First-principles data

When interstitial H near the interface of SiO2 on Si(110) (5.2 Å into the amorphous SiO2 from interface 2, bonded to 1 O at charge +1, bonded to 1 Si at charge -1) is calculated with HISS (remark: one site in one model; a metastable level in HSE06; a lower state of another sort isn't counted; the same calculation in HSE06 missed its lab check), the thermodynamic transition level ε(0/-1) relative to the Si valence band maximum is 0.96 eV.